Simulation summary

| formula | symmetry | system | method | remark | result |
|---|---|---|---|---|---|
| Mg2Cd3S4Se | Imm2 | - | rev-vdW-DF2 | - | reciprocal of the direction-averaged inverse hole effective mass 0.463 m0 |
| GaInN5Sc3 | No. 8 | +1.2% biaxial strain in the (001) plane | PET-OMat-S (machine-learned potential) | - | atomic volume 11.7 Å3/atom |
| CdZn3Se2Te2 | Pm | at 0.5 GPa | HSE06@PBE | - | theoretical minimum direct energy gap 1.448 eV |
| In3O6Sc | No. 148 | R-3 order with 50% unlike pairs | SevenNet-0 (machine-learned potential) | - | atomic volume 13.0 Å3/atom |
| AgPt | No. 194 | - | GGA-PBEsol | - | mean magnitude of the group velocity on the Fermi surface 8.510 10⁵ m/s |
| In2SeTe | - | sheet, -1% uniaxial strain in its plane, at right angles to a shortest lattice vector | GGA-PBEsol | - | theoretical band gap 1.09 eV |
| CoNi4Si10 | No. 71 | +2% uniaxial strain along [001] | GGA-PBE | - | lattice parameter a 3.842 Å; cell parameter along the b axis 5.319 Å; c lattice constant 19.57 Å; ρ_calc 4.771 g/cm³; average nearest-neighbour interatomic distance 2.336 Å; min. Ni–1NN distance 2.341 Å |
| Al2Ga4P5Sb | No. 6 | - | RPBE+D3 | doubtful: it includes the strain energy of another functional's geometry | heat of formation -0.39 eV/atom |
| HfSe8Zr3 | No. 164 | +1% biaxial strain in the (0001) plane | r2SCAN+rVV10 | - | atomic volume 25.9 Å3/atom |
| LiLu2Pt | No. 225 | -0.8% uniaxial strain along [001] | GGA-PBEsol | - | D(E) averaged from about 0.2 eV below to about 0.2 eV above E_F 0.699 states/eV per atom; mean magnitude of the group velocity on the Fermi surface 3.167 10⁵ m/s; strain energy per atom 0.446 meV per atom; uniaxial normal stress (compression negative) -0.834 GPa |
| Cd2HgMgS4 | No. 156 | - | PET-OMat-S (machine-learned potential) | - | lowest q = 0 optical phonon frequency ν_opt (minus sign if imaginary) 25.71 cm⁻¹ |
| Bi2Se3 | - | sheet, +3.2% biaxial strain in its plane | MACE-MPA-0 (machine-learned potential) | - | strain energy per atom 7.910 meV per atom; mean in-plane stress (σ_xx + σ_yy)/2 (negative in compression) 0.817 N/m |
| Cu2InO4Sc | No. 12 | +0.75% uniaxial strain along [001] | GLLB-SC | doubtful | reciprocal of the direction-averaged inverse hole effective mass 3.337 m0 |
| GdS | Fm-3m | +3% biaxial strain in the (11-20) plane | r²SCAN | - | maximum atom-resolved spin moment 6.828 μB |
| CuCo2O4 | Fd-3m | - | GGA-PBE | - | atomic volume 9.6 Å3/atom |
| FeNi6Pt | No. 123 | - | EAM (force field) | - | atomic volume 11.2 Å3/atom |